Calculated properties

Formula	Space group	Method	Result
SrIn6	P4/nbm	r²SCAN	nearest-neighbour In–In distance 2.84 angstrom; minimum Sr–In interatomic distance 3.53 angstrom
rhombohedral AuBa2Zn	R3m, rhombohedral	r2SCAN+rVV10	minimum Au–Zn interatomic distance 2.68 angstrom; minimum Ba–Au interatomic distance 3.40 angstrom; minimum Ba–Zn interatomic distance 3.40 angstrom
orthorhombic GaScSe5Sr2	Cmc21, orthorhombic	r2SCAN+rVV10	minimum Ga–Se interatomic distance 2.34 angstrom; minimum Sc–Se interatomic distance 2.60 angstrom; minimum Sr–Se interatomic distance 3.07 angstrom
Rb3CuBr5	I422	r2SCAN+U+rVV10	minimum Cu–Br interatomic distance 2.38 angstrom; minimum Rb–Br interatomic distance 3.39 angstrom
orthorhombic AlCsF6Mg	Imma, orthorhombic	r²SCAN	minimum Al–F interatomic distance 1.79 angstrom; minimum Mg–F interatomic distance 1.95 angstrom; minimum Cs–F interatomic distance 3.01 angstrom
tetragonal Pd2RhSn	P4/mmm, tetragonal	r²SCAN	nearest-neighbour Pd–Pd distance 2.77 angstrom; minimum Rh–Sn interatomic distance 2.77 angstrom
tetragonal AlBr3CeLa2	P4/mmm, tetragonal	r2SCAN+rVV10	minimum Ce–Al interatomic distance 3.06 angstrom; minimum La–Br interatomic distance 3.06 angstrom
ScTiCu4Al2	I41/amd	r²SCAN	minimum Ti–Cu interatomic distance 2.57 angstrom; minimum Cu–Al interatomic distance 2.60 angstrom; minimum Sc–Cu interatomic distance 2.68 angstrom
hexagonal Hf3NiSb2Ti3	P-62m, hexagonal	r²SCAN	minimum Hf–Ni interatomic distance 2.54 angstrom; minimum Ti–Sb interatomic distance 2.90 angstrom
tetragonal NbSTa	P4/nmm, tetragonal	r²SCAN	minimum Nb–S interatomic distance 2.53 angstrom; minimum Ta–S interatomic distance 2.67 angstrom
trigonal F6LiPbRh	P-31c, trigonal	r²SCAN	minimum Rh–F interatomic distance 1.98 angstrom; minimum Li–F interatomic distance 2.04 angstrom; minimum Pb–F interatomic distance 2.46 angstrom
orthorhombic NiPt14Sb	Cmmm, orthorhombic	r²SCAN	minimum Ni–Pt interatomic distance 2.68 angstrom; minimum Pt–Sb interatomic distance 2.69 angstrom; nearest-neighbour Pt–Pt distance 2.71 angstrom
monoclinic Fe2Rb2S4U	C2/m, monoclinic	r²SCAN	minimum Fe–S interatomic distance 2.32 angstrom; minimum U–S interatomic distance 2.77 angstrom; minimum Rb–S interatomic distance 3.31 angstrom
tetragonal Mn2MoNb3	P4/mmm, tetragonal	r²SCAN	minimum Nb–Mn interatomic distance 2.71 angstrom; minimum Nb–Mo interatomic distance 2.74 angstrom
ZrTi6Bi6	P6/mmm	r²SCAN	nearest-neighbour Ti–Ti distance 2.90 angstrom; minimum Ti–Bi interatomic distance 2.93 angstrom; minimum Zr–Bi interatomic distance 3.00 angstrom
monoclinic Cl7In3Np	Cm, monoclinic	r2SCAN+rVV10	minimum Np–Cl interatomic distance 2.63 angstrom; minimum In–Cl interatomic distance 2.76 angstrom
Rb2FeCl4	I4/mmm	r2SCAN+U+rVV10	minimum Fe–Cl interatomic distance 2.46 angstrom; minimum Rb–Cl interatomic distance 3.24 angstrom
triclinic Cs4Ga2Se5	P-1, triclinic	r2SCAN+rVV10	minimum Ga–Se interatomic distance 2.36 angstrom; minimum Cs–Se interatomic distance 3.36 angstrom
Dy3NiSi2	Pnma	r²SCAN	minimum Ni–Si interatomic distance 2.43 angstrom; minimum Dy–Ni interatomic distance 2.79 angstrom
orthorhombic Cu2LaNi3	Cmmm, orthorhombic	r²SCAN	nearest-neighbour Ni–Ni distance 2.42 angstrom; minimum Ni–Cu interatomic distance 2.49 angstrom; minimum La–Ni interatomic distance 2.85 angstrom
monoclinic O12Ru2Y5	C2/m, monoclinic	r²SCAN	minimum Ru–O interatomic distance 1.94 angstrom; minimum Y–O interatomic distance 2.21 angstrom
AgMg(SO4)2	P-1	r²SCAN	minimum S–O interatomic distance 1.46 angstrom; minimum Mg–O interatomic distance 2.01 angstrom; minimum Ag–O interatomic distance 2.08 angstrom
monoclinic C10H14N8O4S2	P21/c, monoclinic	r2SCAN+rVV10	minimum H–N interatomic distance 1.02 angstrom; minimum H–O interatomic distance 1.05 angstrom; minimum C–H interatomic distance 1.09 angstrom; minimum C–O interatomic distance 1.22 angstrom; minimum C–N interatomic distance 1.31 angstrom; minimum C–S interatomic distance 1.74 angstrom
rhombohedral Cl8Cs6Sr	R-3, rhombohedral	r2SCAN+rVV10	minimum Sr–Cl interatomic distance 2.89 angstrom; minimum Cs–Cl interatomic distance 3.44 angstrom
monoclinic Fe3NiP4	Pm, monoclinic	r²SCAN	minimum Fe–P interatomic distance 2.20 angstrom; minimum Ni–P interatomic distance 2.24 angstrom
orthorhombic AgCl8Na4V	Cmmm, orthorhombic	r2SCAN+U+rVV10	minimum V–Cl interatomic distance 2.39 angstrom; minimum Ag–Cl interatomic distance 2.61 angstrom; minimum Na–Cl interatomic distance 2.74 angstrom
orthorhombic Al5Pt2Y	Immm, orthorhombic	r²SCAN	minimum Pt–Al interatomic distance 2.42 angstrom; minimum Y–Pt interatomic distance 3.13 angstrom
YPd2F11	I4/mcm	r²SCAN	minimum Pd–F interatomic distance 1.83 angstrom; minimum Y–F interatomic distance 2.28 angstrom
monoclinic LaNa3Nb2O12Ti2	C2, monoclinic	r²SCAN	minimum Ti–O interatomic distance 1.81 angstrom; minimum Nb–O interatomic distance 1.86 angstrom; minimum Na–O interatomic distance 2.39 angstrom; minimum La–O interatomic distance 2.44 angstrom
monoclinic H2Rb2S4Th	C2/m, monoclinic	r2SCAN+rVV10	minimum H–S interatomic distance 1.35 angstrom; minimum Th–S interatomic distance 2.78 angstrom; minimum Rb–S interatomic distance 3.32 angstrom
FeAsO	P21/c	r²SCAN	minimum As–O interatomic distance 1.90 angstrom; minimum Fe–O interatomic distance 2.03 angstrom
tetragonal Ge2La5Te	I4/mcm, tetragonal	r²SCAN	minimum La–Ge interatomic distance 3.06 angstrom; minimum La–Te interatomic distance 3.53 angstrom